Calculated properties

HSE06 predicts that cubic WPt7 in Fm-3m (remark: doubtful) has a density of states N(E) averaged over approximately E_F ± 0.2 eV of 0.711 states/eV per atom.

LDA predicts that Hf2CoAl4 in Cm (on the lattice of Ti2CoAl4) has a density of states N(E) averaged over approximately E_F ± 0.2 eV of 0.640 states/eV per atom.

SG4 predicts that tetragonal NiCu3Al in I4mm (external pressure of 7.5 GPa) has a density of states N(E) averaged over approximately E_F ± 0.2 eV of 0.422 states/eV per atom.

SOGGA predicts that rock-salt cobaltous oxide in Fm-3m (+1.6% (110) biaxial strain, out-of-plane dimension fixed) (remark: not the ground state) has a density of states N(E) averaged over approximately E_F ± 0.2 eV of 1.945 states/eV per atom, an average electron speed at the Fermi level of 1.217 10⁵ m/s, a spin polarisation of the electronic states near the Fermi level of -74.47 %, a maximum site-projected spin moment of 2.502 μ_B, a ΔE vs. the undeformed cell of 3.971 meV per atom and a mean in-plane normal stress in the tension-positive convention of 4.702 GPa. In the lab, unstrained CoO (NaCl type, Fm-3m) shows an ordered moment of 3.8 μB (for Co, extrapolated to 0 K).

BEEF-vdW predicts that tetragonal CoIn6 in P4/mmm (-1% uniaxial deformation along [100]) has a density of states N(E) averaged over approximately E_F ± 0.2 eV of 0.642 states/eV per atom.

GGA-PBEsol gives orthorhombic Au4InSb3 in Cmmm (biaxially strained by -0.75% in the (010) plane) a density of states N(E) averaged over approximately E_F ± 0.2 eV of 0.455 states/eV per atom, a ΔE vs. the undeformed cell of 1.598 meV per atom and a mean in-plane normal stress in the tension-positive convention of -1.462 GPa.

r²SCAN+SOC predicts that orthorhombic Hf6MoCu in Pmmm has a density of states N(E) averaged over approximately E_F ± 0.2 eV of 1.024 states/eV per atom.

r²SCAN predicts that trigonal CaScPd2As2 in P-3m1 has a density of states N(E) averaged over approximately E_F ± 0.2 eV of 0.396 states/eV per atom.

WC predicts that trigonal AgCu8 in P-31m (uniaxial [1-100] strain of +1%, laterally clamped) (remark: doubtful: the k-mesh, or the interpolation on it, may be too coarse) has a density of states N(E) averaged over approximately E_F ± 0.2 eV of 0.257 states/eV per atom.

LDA gives IrNi5 in P-62m (+1.5% biaxial strain in the (0001) plane) a density of states N(E) averaged over approximately E_F ± 0.2 eV of 1.712 states/eV per atom, a spin polarisation of the electronic states near the Fermi level of -46.42 %, a maximum site-projected spin moment of 0.675 μ_B, a MCA energy (positive for easy-axis anisotropy) of 0.506 meV per atom, a MCA energy density (+ easy axis, − easy plane) of 7.377 MJ/m³ and a μ_orb of the most magnetic element of 0.016 μ_B.

BEEF-vdW predicts that rhombohedral Er2SbSe in R-3m (lattice fixed to that of Sc2SbSe) has a density of states N(E) averaged over approximately E_F ± 0.2 eV of 2.408 states/eV per atom, an average electron speed at the Fermi level of 0.692 10⁵ m/s, a spin polarisation of the electronic states near the Fermi level of -92.50 % and a maximum site-projected spin moment of 2.432 μ_B.

GGA-PBEsol gives tetragonal LaPtPb2Si in I4mm (+2.4% uniaxial deformation along [110]) a density of states N(E) averaged over approximately E_F ± 0.2 eV of 0.315 states/eV per atom, a ΔE vs. the undeformed cell of 2.967 meV per atom and a uniaxial stress σ (positive in tension) of 1.508 GPa.

GGA-PBEsol predicts that hexagonal Ta4SnC2As in P-6m2 has a density of states N(E) averaged over approximately E_F ± 0.2 eV of 0.403 states/eV per atom, a shear modulus (VRH average) of 97.88 GPa, an E_VRH of 253.3 GPa, an elastic stiffness coefficient c11 of 307.6 GPa, an elastic stiffness coefficient c12 of 109.4 GPa and an elastic stiffness coefficient c13 of 179.0 GPa.

LDA gives YSc2InN in P4/mmm (-1.5% biaxial strain in the (100) plane) a density of states N(E) averaged over approximately E_F ± 0.2 eV of 0.459 states/eV per atom.

GGA-PBEsol gives orthorhombic CoNiAgCu in Pmm2 (+1% uniaxial deformation along [001]) a density of states N(E) averaged over approximately E_F ± 0.2 eV of 1.142 states/eV per atom, an average electron speed at the Fermi level of 2.402 10⁵ m/s, a spin polarisation of the electronic states near the Fermi level of -65.27 %, a maximum site-projected spin moment of 1.656 μ_B, a μ_orb of the most magnetic element of 0.119 μ_B and a ΔE vs. the undeformed cell of 0.557 meV per atom.

GGA-PBEsol predicts that tetragonal MnRh2In in P4/mmm (biaxially strained by +1% in the (001) plane) has a density of states N(E) averaged over approximately E_F ± 0.2 eV of 0.687 states/eV per atom, an average electron speed at the Fermi level of 2.323 10⁵ m/s, a spin polarisation of the electronic states near the Fermi level of 71.89 %, a maximum site-projected spin moment of 3.578 μ_B, a ΔE vs. the undeformed cell of 2.310 meV per atom and a mean in-plane normal stress in the tension-positive convention of 2.293 GPa.

HSE06 predicts that rhombohedral Sc4RuAu2Ga in R-3m has a density of states N(E) averaged over approximately E_F ± 0.2 eV of 0.473 states/eV per atom, a shear modulus (VRH average) of 39.58 GPa, an E_VRH of 106.4 GPa, an elastic stiffness coefficient c11 of 177.2 GPa, an elastic stiffness coefficient c12 of 91.02 GPa and an elastic stiffness coefficient c13 of 71.71 GPa.

r²SCAN+rVV10 gives CoNi2Ge in P4/mmm a density of states N(E) averaged over approximately E_F ± 0.2 eV of 0.638 states/eV per atom, an average electron speed at the Fermi level of 3.112 10⁵ m/s, a spin polarisation of the electronic states near the Fermi level of -13.95 % and a maximum site-projected spin moment of 1.781 μ_B.

r²SCAN predicts that tetragonal Zr2Fe2RhPdAl2 in P-4m2 (lattice fixed to that of Ti2Fe2RhPdAl2) has a density of states N(E) averaged over approximately E_F ± 0.2 eV of 0.439 states/eV per atom.

HSE06 predicts that tetragonal YCoC in P4_2/mmc has a density of states N(E) averaged over approximately E_F ± 0.2 eV of 0.177 states/eV per atom, a spin polarisation of the electronic states near the Fermi level of 11.31 % and a maximum site-projected spin moment of 2.007 μ_B.

SCAN gives hexagonal close-packed elemental ruthenium (biaxially strained by -1.6% in the (0001) plane) a density of states N(E) averaged over approximately E_F ± 0.2 eV of 0.710 states/eV per atom, an average electron speed at the Fermi level of 7.544 10⁵ m/s and a mean in-plane normal stress in the tension-positive convention of -12.60 GPa.

r²SCAN+rVV10 gives orthorhombic Ru3Ni in Imm2 a density of states N(E) averaged over approximately E_F ± 0.2 eV of 1.000 states/eV per atom and an average electron speed at the Fermi level of 3.587 10⁵ m/s.

r²SCAN gives tetragonal ordered Hf0.75Zr0.25Fe in P4/mmm (+3.38% [110]/[001] shear strain) a density of states N(E) averaged over approximately E_F ± 0.2 eV of 0.260 states/eV per atom, a ΔE vs. the undeformed cell of 4.317 meV per atom and a σ_shear of 2.663 GPa.

SCAN predicts that rhombohedral Hf2V3Os in R-3m (remark: doubtful: the average over energy may be far from the value at the Fermi level itself, and can even change the other way) has a density of states N(E) averaged over approximately E_F ± 0.2 eV of 0.903 states/eV per atom.

r²SCAN predicts that tetragonal BaMgIn3 in I-4m2 (external pressure of 1 GPa) has a density of states N(E) averaged over approximately E_F ± 0.2 eV of 0.303 states/eV per atom.

r²SCAN predicts that orthorhombic CoCu3 in Cmmm (lattice fixed to that of CoPt3) has a density of states N(E) averaged over approximately E_F ± 0.2 eV of 0.424 states/eV per atom, an average electron speed at the Fermi level of 6.210 10⁵ m/s, a spin polarisation of the electronic states near the Fermi level of -23.26 %, a maximum site-projected spin moment of 2.046 μ_B and a μ_orb of the most magnetic element of 0.092 μ_B.

HSE06 gives trigonal CaScCu2Ge2 in P-3m1 a density of states N(E) averaged over approximately E_F ± 0.2 eV of 0.312 states/eV per atom.

rev-vdW-DF2 gives trigonal Pt2ZnGe2 in P-3m1 (external pressure of 6 GPa) a density of states N(E) averaged over approximately E_F ± 0.2 eV of 0.409 states/eV per atom.

GGA-PBEsol gives orthorhombic Ta3P4 in Immm a density of states N(E) averaged over approximately E_F ± 0.2 eV of 0.450 states/eV per atom.

r²SCAN+D3(BJ) gives cubic ordered Ta0.25Nb0.75B in Pm-3m (-0.8% uniaxial deformation along [110]) a density of states N(E) averaged over approximately E_F ± 0.2 eV of 0.206 states/eV per atom, a ΔE vs. the undeformed cell of 0.895 meV per atom and a uniaxial stress σ (positive in tension) of -2.969 GPa.

LDA gives NbV2CrN4 in Cmmm a density of states N(E) averaged over approximately E_F ± 0.2 eV of 0.929 states/eV per atom, a spin polarisation of the electronic states near the Fermi level of 14.20 % and a maximum site-projected spin moment of 1.932 μ_B.

HSE12+SOC gives tetragonal HfCdMg2 in P4/mmm a density of states N(E) averaged over approximately E_F ± 0.2 eV of 0.424 states/eV per atom and an average electron speed at the Fermi level of 6.419 10⁵ m/s.